* diffusion of the Si self-interstitial along the coincidence interface of tetragonal MoSi2(110) with Si-terminated 3C-SiC(111), 4:9 heterointerface supercell, azimuthal angle 0.1°, misfit strain of -2% and -2.3% accommodated in SiC: DFT (r2SCAN) (remark: this method missed its lab check; an idealized interface) segregation energy from the same defect in bulk MoSi2 (negative if bound) -3.34 eV
* dried amorphous SiO2, with strained, exposed Si and 1.4 free OH per nm², O atom (in CO2; bonded to C; accepting an H bond from O) of reacted CO2 (inserted into a surface Si-O bond), coverage 0.69 per nm²: PBEsol ΔSCF on r2SCAN+rVV10 geometries (remark: its lab check passed, but had no case like this; one small patch, and a learned potential made the glass; the surface is metastable, as it has a lower form; other products may be lower) core-level O 1s binding energy (from the vacuum level of the adsorbate-free surface, calibrated to one measured line) 538.05 eV, core-level O 1s binding-energy shift (relative to the substrate's own line) -0.12 eV
* clean (0001) facet of Ru, reaction AlMe3 → C3H8Al* + H* (by C-H scission; AlMe3 = trimethylaluminium) at a full inhibitor layer of aniline (bound by aniline → C6H6N* + ½ H2; 1.9 per nm²), A = 1.57 nm² per cell: rev-vdW-DF2//r2SCAN+rVV10 (remark: not checked against measurements; other bonds change too) reaction energy (from the separated reactants to the adsorbed products) -1.59 eV
* SiH2CH3(a) → CH3(a) + SiH2(a) on the nickel (111) surface: optB88-vdW//rev-vdW-DF2 (remark: not checked against measurements) reaction energy (each species adsorbed separately) 0.48 eV
* Si(100)-(2×1), with one Cl on each dimer atom versus amorphous SiO2 with 4.1 OH per nm², initial uptake of Ge2H6 with no inhibitor, precursor at 10 Pa: transition-state theory on optB88-vdW//r2SCAN+rVV10 (no better than guessing on published processes) (remark: r2SCAN+rVV10 missed its lab check on sticking probabilities; first steps on ideal surfaces, not a film's selectivity; one patch of a glass that a learned potential made; the limits are for a further step that takes 1 s or no time; the slab has a lower form; this approach missed its lab check on selectivity; uptake on Cl-terminated Si may be too low) lower limit of log10 of the uptake rate on Cl-terminated Si over that on SiO2 (400 °C) -9.1, lower limit of log10 of the uptake rate on Cl-terminated Si over that on SiO2 (500 °C) -9.6, lower limit of log10 of the uptake rate on Cl-terminated Si over that on SiO2 (600 °C) -10.1, upper limit of log10 of the uptake rate on Cl-terminated Si over that on SiO2 (400 °C) -1.2, upper limit of log10 of the uptake rate on Cl-terminated Si over that on SiO2 (500 °C) -1.0, upper limit of log10 of the uptake rate on Cl-terminated Si over that on SiO2 (600 °C) -0.9
* Si(110) with H termination away from the reaction site, reaction Ge2H6(g) → GeH3* + GeH3* (dissociative adsorption) at two bonded surface atoms (bare Si and bare Si), A = 1.25 nm² per surface cell: transition-state theory on HSE06-D3(BJ)//r2SCAN+rVV10 (remark: r2SCAN+rVV10 missed its lab check on barriers) log10 of the rate constant of crossing the barrier in s⁻¹ (from the adsorbed state, 800 °C) 10.8, log10 of the rate constant of crossing the barrier in s⁻¹ (from the adsorbed state, 1000 °C) 11.1
* Hf2Ge (I4/mcm), relaxed using the r2SCAN functional: r2SCAN with spin–orbit coupling product ρλ of resistivity and mean free path (constant mean free path, along a) 30.4 ×10⁻¹⁶ Ω m², product ρλ of resistivity and mean free path (constant mean free path, along c) 11.1 ×10⁻¹⁶ Ω m², product ρλ of resistivity and mean free path (constant mean free path, from the conductivity's mean over directions) 19.2 ×10⁻¹⁶ Ω m²
* β-Si3N4(0001) (NH2: 6.0 nm⁻², NH: 6.0 nm⁻²), band of the antisymmetric Si-N stretch of NH bonded to two Si (one mode per cell) at the reacting site before the step N-H* + Hf(OMe)4 → N-Hf(OMe)3* + MeOH, in-plane cell area of 1.5 nm²: r2SCAN+rVV10 (remark: not checked against measurements; less sure, as it couples to atoms that were held) infrared intensity (per cell, field normal to the surface) 2.4 km/mol
* gas-phase reaction SbH2Me → SbH + CH4: transition-state theory on ωB97M-V//PBE0-D3(BJ) (remark: not checked against measurements; the products need a change of spin) log10 of the high-pressure rate constant in s⁻¹ (200 °C) -7.2, log10 of the high-pressure rate constant in s⁻¹ (300 °C) -3.6, log10 of the high-pressure rate constant in s⁻¹ (400 °C) -1.0
* HfF4(100) with one added HfF4 unit, ligand transfer F* + SiCl4 → Cl* + SiFCl3, which hands Cl to the added Hf atom (originally bonded to 6 F), 1.52 nm² cell: RPBE//r2SCAN+rVV10 (remark: r2SCAN+rVV10 missed its lab check on barriers) activation barrier (from the adsorbed state) 0.37 eV, transition-state energy (relative to the separated reactants) 1.11 eV, reverse barrier (from the adsorbed products) 0.80 eV, overall barrier (largest rise from any state to a later one, desorption included) 1.11 eV
* gaseous FeCl(CO)⁺, quintet, cation of: carbonylchloroiron: ωB97X-D3(BJ) zero-point energy 0.230 eV
* two-atom system of uncharged Fe and Tc in free space, energetically most favorable electronic state identified: scalar-relativistic r2SCAN highest occupied orbital energy (1.2 Å apart) -3.70 eV, highest occupied orbital energy (1.3 Å apart) -3.75 eV, highest occupied orbital energy (1.4 Å apart) -2.55 eV, highest occupied orbital energy (1.5 Å apart) -2.74 eV, highest occupied orbital energy (1.6 Å apart) -3.30 eV, highest occupied orbital energy (1.8 Å apart) -3.89 eV